Simulation summary

compound	space group	system	functional	remark	result	expt.
tetragonal LiBe2PbGe	P4/nmm	-	DFT (PBE)	-	density of states within about 0.4 eV of the Fermi energy 0.188 states/eV per atom	-
Si2GeSn	P-4m2	Mg substituting for Sn, under +2% of biaxial strain in the (001) plane, 12.5% Mg	PBE0	-	calculated width of the largest electronic gap close to E_F 0.386 eV; calculated E_gap (HOMO-LUMO) 0.000 eV	-
trigonal MgHg2STe2	P3m1	Sb substituting for Mg (Sb_Mg), 1 out of 4	r2SCAN meta-GGA	-	unit-cell parameter a 4.570 Å; cell length c 10.82 Å; average distance from the dopant atom to the nearest neighboring atom 2.504 Å; volume change per atom 3.680 %	-
Zr2GeSiO8	I-4	neutral O vacancy (next to 1 Si), 24-atom cell	DFT (PBE)	-	maximum host-atom displacement 0.210 Å	-
rhombohedral ZnHgSeTe	R3m	-	DFT (PBE)	-	cell volume per atom 30.1 Å^3/atom	-
triclinic Zr4TaNbW2C8	P-1	-	SevenNet-l3i5 (machine-learned potential)	-	cell volume per atom 11.9 Å^3/atom	-
orthorhombic MoCr2Si6	C222	Ta substituting for Mo (Ta_Mo), 1 out of 4	vdW-DF-cx	doubtful: it includes the strain energy of another functional's geometry	energy of substitution 0.34 eV	-
monoclinic AuSn2Sb2 (001) surface	C2/c	slab thickness = 6.5 Å	DFT (PBEsol)	-	density of states within about 0.2 eV of the Fermi energy 0.358 states/eV per atom	-
orthorhombic Ti3Al5	Pmmm	neutral antisite Ti on the Al sublattice (Ti_Al) (site 2 of 4), 32-atom host supercell	DFT (PBE)	-	density of states within about 0.4 eV of the Fermi energy 0.699 states/eV per atom	-
monoclinic Na2Cu2TeO6	C2/m	neutral Cu vacancy defect (v_Cu), 33-atom host supercell	r2SCAN meta-GGA	-	total spin magnetic moment of the cell 1 Bohr magnetons; maximum local spin moment 0.667 Bohr magnetons	-
PdNiGe	P4/nmm	(100) surface, 3.6 Å film	DFT (PBEsol)	-	average nearest-neighbor distance 2.414 Å; distance between the top and bottom atomic planes of the slab 2.010 Å; closest atom–atom distance 2.377 Å	-
trigonal YSc2N3	P-3m1	-	DFT (PBE)	-	density of states within about 0.2 eV of the Fermi energy 0.023 states/eV per atom	-
SrCaH4	-	film, in (010) orientation,, roughly 14 angstroms thick, using the ordered phase's crystallographic axes, outermost hydrogen atoms replaced by bromine	r2SCAN meta-GGA	-	electron affinity χ 2.50 eV	-
tetragonal RuIr	P4/mmm	-	r2SCAN+rVV10	-	intraband plasma frequency ω_p (isotropic average) 10.08 eV; basal-plane Drude plasma energy ħω_p 10.12 eV; c-axis Drude plasma frequency 10.01 eV; orientation-averaged ρλ product 3.945 10⁻¹⁶ Ω m²; bulk resistivity × MFP, basal plane 3.905 10⁻¹⁶ Ω m²; ρλ product along [001] 4.026 10⁻¹⁶ Ω m²	-
CsCl-type YCu	-	-	DFT (PBE)	-	unit-cell parameter a 3.481 Å; mass density 6.002 g/cm3; average nearest-neighbor distance 3.015 Å; closest atom–atom distance 3.015 Å	a = 3.477 Å (CsCl type)
rhombohedral B2O3	R-3c	nanosheet, 4-layer	HSE06@PBE	-	calculated bandgap energy 6.84 eV	bulk B2O3 (phase not stated): band gap 9.0 eV